{"compound": "copper zinc silicon sulfide", "space_group": "Pc", "system": "(001) in-plane biaxial strain of +1.5%", "method": "r²SCAN", "remark": "without LO-TO splitting", "maximum zone-center phonon frequency (no LO-TO splitting) [cm-1]": 497}
{"compound": "TiAuIn", "space_group": "F-43m", "method": "GGA-PBEsol", "remark": "without LO-TO splitting", "maximum zone-center phonon frequency (no LO-TO splitting) [cm-1]": 199}
{"compound": "aluminum niobate", "space_group": "I41md", "method": "HSE", "remark": "without LO-TO splitting", "maximum zone-center phonon frequency (no LO-TO splitting) [cm-1]": 880}
{"compound": "CdHgSTe", "space_group": "R3m", "method": "Stillinger-Weber (force field)", "remark": "without LO-TO splitting", "maximum zone-center phonon frequency (no LO-TO splitting) [cm-1]": 349}
{"compound": "monoclinic HfO2", "space_group": "P21/c", "system": "at 2 GPa", "method": "GGA-PBEsol", "remark": "without LO-TO splitting", "maximum zone-center phonon frequency (no LO-TO splitting) [cm-1]": 761, "expt.": "HfO2 (monoclinic, P21/c) at ambient pressure: highest zone-centre phonon 774 cm⁻¹ (highest Raman-active mode, Raman spectroscopy)"}
{"compound": "Sr2MgAl", "space_group": "P4mm", "method": "r²SCAN", "remark": "without LO-TO splitting", "maximum zone-center phonon frequency (no LO-TO splitting) [cm-1]": 204}
{"compound": "FrOsF6", "space_group": "R-3m", "method": "r²SCAN", "remark": "without LO-TO splitting", "maximum zone-center phonon frequency (no LO-TO splitting) [cm-1]": 675}
{"compound": "Ag2AsS3", "space_group": "Imm2", "system": "(100) in-plane biaxial strain of -1.5%", "method": "r²SCAN", "remark": "without LO-TO splitting", "maximum zone-center phonon frequency (no LO-TO splitting) [cm-1]": 374}
{"compound": "AgInSnTe3Se", "space_group": "P1", "method": "HSE", "remark": "without LO-TO splitting", "maximum zone-center phonon frequency (no LO-TO splitting) [cm-1]": 217}
{"compound": "HfWNbC3", "space_group": "I4mm", "method": "GGA-PBEsol", "remark": "without LO-TO splitting", "maximum zone-center phonon frequency (no LO-TO splitting) [cm-1]": 673}
{"compound": "TiPt5", "space_group": "Cmmm", "method": "HSE", "remark": "without LO-TO splitting", "maximum zone-center phonon frequency (no LO-TO splitting) [cm-1]": 224}
{"compound": "Au2Al2Se3S", "space_group": "Pm", "method": "r²SCAN+D3(BJ)", "remark": "without LO-TO splitting", "maximum zone-center phonon frequency (no LO-TO splitting) [cm-1]": 471}
{"compound": "Ag2CuSbSe4", "space_group": "I-4", "method": "GGA-PBEsol", "remark": "without LO-TO splitting", "maximum zone-center phonon frequency (no LO-TO splitting) [cm-1]": 212}
{"compound": "α-PbBiVO5", "system": "external pressure of 2.5 GPa", "method": "r²SCAN", "remark": "without LO-TO splitting", "maximum zone-center phonon frequency (no LO-TO splitting) [cm-1]": 871}
{"compound": "Hg3ZnS2Te2", "space_group": "Pmm2", "system": "in the Cd3ZnS2Te2 lattice", "method": "r²SCAN", "remark": "without LO-TO splitting", "maximum zone-center phonon frequency (no LO-TO splitting) [cm-1]": 256}
{"compound": "VZr2", "space_group": "P6/mmm", "method": "SevenNet-0 (machine-learned potential)", "remark": "without LO-TO splitting", "maximum zone-center phonon frequency (no LO-TO splitting) [cm-1]": 197}
{"compound": "SnPbSi2Se6", "space_group": "P312", "method": "r²SCAN+rVV10", "remark": "without LO-TO splitting", "maximum zone-center phonon frequency (no LO-TO splitting) [cm-1]": 520}
{"compound": "In2AlGaTe4", "space_group": "I-42m", "method": "GGA-PBEsol", "remark": "without LO-TO splitting", "maximum zone-center phonon frequency (no LO-TO splitting) [cm-1]": 303}
{"compound": "PbGe2Te3", "space_group": "Cm", "system": "+2% biaxial strain in the (001) plane", "method": "r²SCAN", "remark": "without LO-TO splitting", "maximum zone-center phonon frequency (no LO-TO splitting) [cm-1]": 160}
{"compound": "CdZnSi2P4", "space_group": "I-4", "method": "PET-MAD-S 1.6+D3(BJ) (machine-learned potential)", "remark": "without LO-TO splitting", "maximum zone-center phonon frequency (no LO-TO splitting) [cm-1]": 487}
{"compound": "V4Mo2N3", "space_group": "C2", "method": "HSE", "remark": "without LO-TO splitting", "maximum zone-center phonon frequency (no LO-TO splitting) [cm-1]": 695}
{"compound": "Ga4SnSb2Te", "space_group": "I-42m", "system": "at 2 GPa", "method": "r²SCAN", "remark": "without LO-TO splitting", "maximum zone-center phonon frequency (no LO-TO splitting) [cm-1]": 248}
{"compound": "MoPt2", "space_group": "Immm", "system": "-0.5% uniaxial strain along [100]", "method": "GGA-PBEsol", "remark": "without LO-TO splitting", "maximum zone-center phonon frequency (no LO-TO splitting) [cm-1]": 186}
{"compound": "BaSr2S3", "space_group": "Immm", "method": "PET-OMat-S (machine-learned potential)", "remark": "without LO-TO splitting", "maximum zone-center phonon frequency (no LO-TO splitting) [cm-1]": 285}
{"compound": "Cs3RbAu2AsP", "space_group": "Pm", "method": "GGA-PBEsol", "remark": "without LO-TO splitting", "maximum zone-center phonon frequency (no LO-TO splitting) [cm-1]": 295}
{"compound": "CoNi2Al", "space_group": "R-3m", "system": "in the CoNi2Cu lattice", "method": "GGA-PBEsol", "remark": "without LO-TO splitting", "maximum zone-center phonon frequency (no LO-TO splitting) [cm-1]": 360}
{"compound": "SrCd2Bi2", "space_group": "P-3m1", "method": "HSE", "remark": "without LO-TO splitting", "maximum zone-center phonon frequency (no LO-TO splitting) [cm-1]": 121}
{"compound": "Mg2Pd", "space_group": "I4/mmm", "method": "GGA-PBEsol", "remark": "without LO-TO splitting", "maximum zone-center phonon frequency (no LO-TO splitting) [cm-1]": 308}
{"compound": "TiZr2Si2", "space_group": "P4/mbm", "method": "PET-MAD-S 1.6 (machine-learned potential)", "remark": "without LO-TO splitting", "maximum zone-center phonon frequency (no LO-TO splitting) [cm-1]": 399}
{"compound": "Zn2Sn", "space_group": "Fm-3m", "method": "PET-MAD-S 1.6 (machine-learned potential)", "remark": "without LO-TO splitting", "maximum zone-center phonon frequency (no LO-TO splitting) [cm-1]": 136}
{"compound": "Mg2CdO3", "space_group": "P-3m1", "system": "+1.6% biaxial strain in the (10-10) plane", "method": "GGA-PBEsol", "remark": "without LO-TO splitting", "maximum zone-center phonon frequency (no LO-TO splitting) [cm-1]": 566}
{"compound": "V4GeSn3", "space_group": "P-43m", "method": "r²SCAN", "remark": "not the ground state; doubtful: the result may have an error that comes from the set-up or the analysis; without LO-TO splitting", "maximum zone-center phonon frequency (no LO-TO splitting) [cm-1]": 268}